First-principles data

- Ti3In (I4/mmm), (100) surface, 4.0 Å film: r²SCAN surface energy 1.71 J/m²
- Pd6Pt2Nb (C2/m), (001) facet, 11.8 Å thick layer: GGA-PBEsol surface energy 1.82 J/m²
- Sn2Ti (Fddd), (010) facet, 7.3 Å thick layer: HSE (remark: doubtful: it includes the strain energy of another functional's geometry) surface energy 1.02 J/m²
- Nb5Te4 (I4/m), (110) surface, 21.8 Å film: GGA-PBEsol surface energy 0.52 J/m²
- TbNiSb2 (P4/nmm), (100) surface, 8.6 Å film: HSE (remark: doubtful: it includes the strain energy of another functional's geometry) surface energy -0.08 J/m²
- Zn2Hg3SeTe4 (Imm2), (010) facet, 4.4 Å thick layer: r²SCAN surface energy 0.18 J/m²
- Al3BN2P2 (P3m1), (11-20) facet, 6.6 Å thick layer: r²SCAN+D3(BJ)-ATM surface energy 0.83 J/m²
- TaW4Ir5 (P4/mmm), (110) surface, 3.9 Å film: GGA-PBEsol surface energy 3.47 J/m²